Calculated properties

Task: estimate the HSE06 ΔSCF on r²SCAN geometries result for a metal with a share of the trapped electrons at interstitial H (charge -1; with two electrons trapped on metals) in amorphous InGaZnO_x (In/Ga/Zn molar ratio 2/1/2) (remark: not checked against measurements; a learned potential made the glass; most sites may ionize in a larger cell; some sites aren't minima in HSE06; most sites include a lasting rearrangement of the glass; most sites are probably less stable than at charge +1).
Answer: scatter (1σ) of the core-level In 3d binding-energy shift (over 34 sites where that is In) 0.27 eV